[DFT (r2SCAN)] InGa3P2Sb2 (Pm), -4.5% uniaxial strain along [100], other dimensions held: density of states within about 0.2 eV of the Fermi level = 0.035 states/eV per atom, energy relative to the unstrained cell = 23.11 meV/atom, uniaxial stress, positive in tension = -6.706 GPa
[SOGGA] LiAl2 (Fm-3m): density of states within about 0.2 eV of the Fermi level = 0.359 states/eV per atom, mean Fermi velocity = 11.15 10⁵ m/s
[HLE17] PdNO₂F₆ (#65), under 1.5 GPa: density of states within about 0.2 eV of the Fermi level = 0.467 states/eV per atom, spin polarisation near the Fermi level = -94.57 %, largest spin moment on one atom = 0.310 μB
[mBEEF] La₂Pd₂PBiO₂ (#99): density of states within about 0.2 eV of the Fermi level = 0.480 states/eV per atom
[DFT (r2SCAN)] MoIr₂Al (#123), with the lattice vectors of MoNi₂Al: density of states within about 0.2 eV of the Fermi level = 0.297 states/eV per atom, mean Fermi velocity = 7.083 10⁵ m/s
[DFT (LDA)] La₂Ni₃Si (#187): density of states within about 0.2 eV of the Fermi level = 0.652 states/eV per atom
[DFT (r2SCAN)] MgCuAl (#107), with the lattice vectors of MgZnAl: density of states within about 0.2 eV of the Fermi level = 0.319 states/eV per atom, Drude plasma energy (mean over directions) = 7.823 eV, Drude plasma energy (in the basal plane) = 7.754 eV, Drude plasma energy (along c) = 7.961 eV, resistivity times mean free path, ρλ (mean over directions) = 9.388 10⁻¹⁶ Ω m², resistivity times mean free path, ρλ (in the basal plane) = 9.568 10⁻¹⁶ Ω m²
[optB88-vdW] CuIn₂SnBi (#156): density of states within about 0.2 eV of the Fermi level = 0.564 states/eV per atom
[rMS-RPBEl] WAl (#123): density of states within about 0.2 eV of the Fermi level = 0.539 states/eV per atom, mean Fermi velocity = 7.759 10⁵ m/s
[LDA (VWN)] ScAgCuGa (#216): density of states within about 0.2 eV of the Fermi level = 0.370 states/eV per atom, mean Fermi velocity = 6.064 10⁵ m/s
[DFT (r2SCAN)] CrCo8 (I4/mmm) (remark: doubtful: the cell isn't fully relaxed): density of states within about 0.2 eV of the Fermi level = 0.839 states/eV per atom, spin polarisation near the Fermi level = -9.44 %, largest spin moment on one atom = 2.372 μB
[AM05] SrMgCd₂Zn₂ (#164): density of states within about 0.2 eV of the Fermi level = 0.451 states/eV per atom
[DFT (LDA)] NbNiGe (#216), with the lattice vectors of NbNiSn: density of states within about 0.2 eV of the Fermi level = 1.176 states/eV per atom, mean Fermi velocity = 2.538 10⁵ m/s, largest spin moment on one atom = 0.000 μB
[hybrid DFT (HSE06)] Pd₂In₂Sn (#164): density of states within about 0.2 eV of the Fermi level = 0.198 states/eV per atom
[DFT (LDA)] AuZn₂Al₆ (#189): density of states within about 0.2 eV of the Fermi level = 0.268 states/eV per atom
[DFT (LDA)] AgCuAl (Cc): density of states within about 0.2 eV of the Fermi level = 0.287 states/eV per atom
[HSEsol] CoB₂ (#194), with the lattice vectors of RuB₂: density of states within about 0.2 eV of the Fermi level = 0.350 states/eV per atom
[hybrid DFT (HSE06)] Y₃CuZn₂ (#164): density of states within about 0.2 eV of the Fermi level = 0.662 states/eV per atom
[PBEsol+D3(BJ)] Ga₄Pb (#87) (remark: doubtful): density of states within about 0.2 eV of the Fermi level = 0.387 states/eV per atom
[DFT-PBEsol] Sc₃Pd₂Mg (#123), with the lattice vectors of Sc₃Pd₂Zn (remark: doubtful: the average over energy may be far from the value at the Fermi level itself, and can even change the other way): density of states within about 0.2 eV of the Fermi level = 0.709 states/eV per atom
[DFT-PBEsol] Y₃Co₂Ga (#123): density of states within about 0.2 eV of the Fermi level = 0.564 states/eV per atom, spin polarisation near the Fermi level = 13.55 %, largest spin moment on one atom = 0.696 μB
[DFT (LDA)] ordered Hf₀.₅Ti₀.₅Ge₂ (#38): density of states within about 0.2 eV of the Fermi level = 0.315 states/eV per atom
[hybrid DFT (HSE06)] AuSbAs2 (I-42d): density of states within about 0.2 eV of the Fermi level = 0.090 states/eV per atom
[DFT-PBEsol] BaIrRh (#74): density of states within about 0.2 eV of the Fermi level = 1.168 states/eV per atom, shear modulus (Hill average) = 39.57 GPa, Young's modulus (Hill average) = 107.9 GPa, Drude plasma energy (mean over directions) = 3.478 eV, resistivity times mean free path, ρλ (mean over directions) = 12.66 10⁻¹⁶ Ω m², Poisson's ratio (Hill average) = 0.364